Computed values

[PBEsol] W3Ti2C2N3 in P-6m2: density of states within about 0.2 eV of the Fermi level = 0.547 states/eV per atom, shear modulus (Hill average) = 192.6 GPa, Young's modulus (Hill average) = 485.3 GPa, elastic constant C11 = 603.5 GPa, elastic constant C12 = 202.9 GPa, elastic constant C13 = 164.5 GPa
[r²SCAN] InZnAgPd in F-43m: density of states within about 0.2 eV of the Fermi level = 0.267 states/eV per atom, mean Fermi velocity = 13.12 10⁵ m/s
[MS-PBEl] CoIrNb in P6_3/mmc, under uniaxial strain of +3.6% in the [11-20] direction: density of states within about 0.2 eV of the Fermi level = 0.753 states/eV per atom, energy relative to the unstrained cell = 19.04 meV/atom, uniaxial stress, positive in tension = 12.26 GPa
[HSE06] ZrGe in Cmcm, -1.5% biaxial strain in the (001) plane: density of states within about 0.2 eV of the Fermi level = 0.280 states/eV per atom, mean Fermi velocity = 4.348 10⁵ m/s, energy relative to the unstrained cell = 6.681 meV/atom, mean in-plane stress, positive in tension = -3.863 GPa
[r²SCAN] Au3Zr2 in P4/nmm: density of states within about 0.2 eV of the Fermi level = 0.424 states/eV per atom
[HSE06] InZnGe in P4/nmm (remark: doubtful): density of states within about 0.2 eV of the Fermi level = 0.339 states/eV per atom
[r²SCAN+SOC] CuMgBaAs2 in I-4m2: density of states within about 0.2 eV of the Fermi level = 0.484 states/eV per atom
[r²SCAN+D3(BJ)] AlAg6Mg in P4/mmm: density of states within about 0.2 eV of the Fermi level = 0.263 states/eV per atom
[r²SCAN+rVV10+SOC] ZrHf2Se4Te2 in P3m1, on the lattice of ZrPt2Se4Te2: density of states within about 0.2 eV of the Fermi level = 0.192 states/eV per atom
[HSE03] Nb3VCN2 in Immm: density of states within about 0.2 eV of the Fermi level = 0.436 states/eV per atom
[r²SCAN] InGa2PBi2 in P3m1: density of states within about 0.2 eV of the Fermi level = 0.121 states/eV per atom
[vdW-DF-cx] PtCaGe in P6_3/mmc: density of states within about 0.2 eV of the Fermi level = 0.558 states/eV per atom
[SCAN+rVV10] Nb2Ta in Cmcm: density of states within about 0.2 eV of the Fermi level = 1.420 states/eV per atom
[LDA] Ni2Ge in P6_3/mmc, +0.5% biaxial strain parallel to (11-20): density of states within about 0.2 eV of the Fermi level = 0.613 states/eV per atom
[PBEsol] Pt2PdSrO6 in Cmmm, +3% biaxial strain parallel to (100): density of states within about 0.2 eV of the Fermi level = 0.293 states/eV per atom, energy relative to the unstrained cell = 18.71 meV/atom, mean in-plane stress, positive in tension = 7.697 GPa
[OFR2] Al2VZr in I4/mmm, at the lattice parameters of TiVAl2: density of states within about 0.2 eV of the Fermi level = 0.561 states/eV per atom, mean Fermi velocity = 4.181 10⁵ m/s
[MS2] AuSrAs in P-6m2, at the lattice parameters of SrAuP: density of states within about 0.2 eV of the Fermi level = 0.278 states/eV per atom, mean Fermi velocity = 4.220 10⁵ m/s
[HSE06] AlMoV4 in P4/mmm: density of states within about 0.2 eV of the Fermi level = 0.533 states/eV per atom
[LDA (VWN)] Sn2Ti3Zr3P in P-62m: density of states within about 0.2 eV of the Fermi level = 0.411 states/eV per atom
[PBEsol] ZnPt3CaSr in R3m, under uniaxial strain of -0.75% in the [1-100] direction: density of states within about 0.2 eV of the Fermi level = 0.289 states/eV per atom, energy relative to the unstrained cell = 0.569 meV/atom, uniaxial stress, positive in tension = -1.303 GPa
[LDA] SnNbS2Se2 in P-6m2, at 0.5 GPa: density of states within about 0.2 eV of the Fermi level = 0.579 states/eV per atom
[r²SCAN] KAg2Cu3P2 in R-3m: density of states within about 0.2 eV of the Fermi level = 0.065 states/eV per atom
[HSE03] Sc2RuIn in P4/mmm, at 1 GPa: density of states within about 0.2 eV of the Fermi level = 0.276 states/eV per atom, mean Fermi velocity = 6.818 10⁵ m/s
[HSE06] Ir3NaB in P6/mmm: density of states within about 0.2 eV of the Fermi level = 0.611 states/eV per atom